Simulation summary

compound & symmetry & system & theory & result \\
\hline
Sr$_2$Bi$_2$ZnTi$_3$O$_{12}$ & Cm & - & r2SCAN & heat of formation -2.69 eV per atom \\
Ti$_2$Ni$_2$Sn & P4/mbm & - & r2SCAN & density 7.48 g/cm³; crystal binding energy relative to isolated atoms 4.85 eV per atom; DOS at the Fermi level 0.539 per eV per atom \\
(2 1 1)-oriented Sc$_3$Ru$_4$Sn surface & P4/mmm & - & r2SCAN & surface energy 2.00 J m⁻² \\
(1 3 0)-oriented YGe$_3$ surface & Cmcm & - & LDA & work function 4.22 eV \\
CdIn$_2$SnP$_4$ & I$\bar{4}$ & - & HSE06+D3 & net spin moment 0.00 μ_B/atom \\
Hf$_3$CoIr$_2$Bi$_3$ & Imm2 & - & r2SCAN & shear modulus μ 64 GPa; Young's modulus 168 GPa \\
calcium selenite (CaSeO$_3$) & Pnma & - & r2SCAN+rVV10 & heat of formation -2.07 eV per atom \\
(20$\bar{2}$1)-oriented YbCo$_2$Al$_9$ surface & P6/mmm & no spin & r2SCAN & work function 4.27 eV \\
TlAg$_4$In$_3$S$_8$ & P$\bar{4}$m2 & - & r2SCAN+rVV10 & heat of formation -0.46 eV per atom \\
CsY$_2$Ag$_3$Te$_5$ & Cmcm & temperature: 300 & r2SCAN & LTC in the direction of easiest heat flow at 300 K from the phonon Boltzmann equation at the r2SCAN level 0.86 W/mK; directionally averaged lattice thermal conductivity κ$_l$ at 300 K for a monoisotopic composition (Peierls–Boltzmann equation, r2SCAN) 0.66 W/mK; four-phonon scattering rate of heat-carrying phonons normalized to their total rate at 300 K (Boltzmann equation, r2SCAN functional) 14.2 %; Λ$_{50}$ at 300 K (phonon BTE, r2SCAN) 22.3 nm; lattice thermal conductivity along the a axis at 300 K from the Boltzmann transport equation with r2SCAN 0.86 W/mK; κ$_{ph}$(300 K) parallel to b from the Peierls–Boltzmann equation at the r²SCAN level 0.51 W/mK \\
Ta$_2$Ir$_2$InSb & I$\bar{4}$2d & - & r2SCAN & density 13.74 g/cm³; energy relative to competing phases -40 meV/atom; crystal binding energy relative to isolated atoms 6.38 eV per atom \\
Cs$_4$HfSe$_4$ & P$\bar{4}$3n & - & HSE06 & calculated minimum direct energy gap 3.70 eV \\